Within DFT (r2SCAN), tetragonal Y5AgSi2 in I4/mcm, No. 140 is found to have a mean Bader atomic volume of yttrium of 19.6 Å3, a mean Bader atomic volume of silver of 43.2 Å3 and a mean Bader atomic volume of silicon of 30.8 Å3.

triclinic Ag3Br2Cl2 in P-1, No. 2 was studied in r2SCAN+rVV10, where its wavelength of the dip in R(λ) equals 550 nm and its dip reflectivity R_dip equals 4 %.

La2Mn2C3 in C2/m was studied in DFT (r2SCAN), where its Mn NQCC (absolute value) equals 16.1 MHz and its highest zero-field quadrupole resonance frequency of the Mn nuclei equals 4.47 MHz.

Within r2SCAN+U+rVV10, Mg2CoBr6 in P-31m is found to have an energy separation to the next valence band of the same spin of 0.00 eV.

Within DFT (r2SCAN), Cs2Li2CeO4 in C2/m is found to have an average Cs Bader charge of 0.79 e, an average Li Bader charge of 0.88 e, an average Ce Bader charge of 2.26 e and an average O Bader charge of -1.40 e.

Within DFT (r2SCAN), orthorhombic ScGaAl6 in Cmmm, No. 65 is found to have an atomic volume of 16.9 Å³/atom.

Within r2SCAN+U, Sr4CoSbO8 in Cmmm is found to have a 2p orbital population per O atom (occupied states) of 5.2 and an O 2p-band center vs. VBM (occupied states) of -2.13 eV.

Within r2SCAN+rVV10, C10H12IN5O3 in P21 is found to have a first-neighbor distance r(H–O) of 0.98 Å, a first-neighbor distance r(H–N) of 1.01 Å, a first-neighbor distance r(C–H) of 1.09 Å, a first-neighbor distance r(C–N) of 1.32 Å, a shortest C–C bond length of 1.40 Å and a first-neighbor distance r(C–O) of 1.41 Å.

rhombohedral Ca2PbUO6 in R3, No. 146 was studied in r2SCAN + spin-orbit coupling, where its r2SCAN Eg w/ SOC equals 1.57 eV.

cubic Gd3In5O12 in Ia-3d, No. 230 was studied in DFT (r2SCAN), where its atomic volume equals 14.0 Å³/atom.

Within DFT (r2SCAN), Ti3NiIr2Al3 in P-62m is found to have an interband ε2 at 0.5 eV of 6.1, an interband ε2 at 0.75 eV of 19, an interband ε2 at 1 eV of 45, an interband ε2 at 1.25 eV of 44, an interband ε2 at 1.5 eV of 37 and an interband ε2 at 2 eV of 26.

Within r2SCAN+rVV10, trigonal MoTeSe in P-3m1, No. 164 is found to have an energy spacing of the two uppermost valence bands of 0.70 eV.